Calculated properties

With DFT (r2SCAN), we obtain for an Al<sub>C</sub> center in orthorhombic Mo<sub>2</sub>C in Pbcn, No. 60 (chemical-potential range limited by precipitation of the pure elements or by vacancies forming spontaneously, without other compounds as competing phases) (remark: not checked against measurements) a solution energy of Al under Mo-rich conditions, relative to bulk Al of 4.32 eV and a solution energy of Al under C-rich conditions, relative to bulk Al of 4.83 eV. With PBE0-D3(BJ) on r2SCAN+rVV10 geometries, we obtain for one NH3 molecule in amorphous SiO2 (at one cell's lowest site, centred 2.28 Å from the nearest atom of the undisturbed glass, closest contact N to Si 2.03 Å) (remark: not checked against measurements; a learned potential made the glass) a solution energy (relative to the free gas, negative if bound) of -0.74 eV.